Computed values

* orthorhombic PtSi (space group Pnma): PBE cell length a 5.656 Å, lattice parameter b 3.636 Å, lattice parameter c 5.978 Å, mass density 12.06 g/cm³, mean NN distance 2.437 Å; vs experiment: a = 5.93 Å (oP8, on the paper's own axes), density 12.394 g/cm³ (MnP type, X-ray density)
* NiAs-type MoN (space group P63/mmc), +1.5% uniaxial strain along [1-100]: PBE cell length a 2.888 Å, lattice parameter c 5.660 Å, mass density 9.020 g/cm³, mean NN distance 2.179 Å, minimum first-shell coordination distance d<sub>min</sub> of N 2.179 Å, distance from N to its farthest first-shell neighbor 2.184 Å; vs experiment: unstrained MoN (hexagonal): density 9.18 g/cm³ (theoretical density)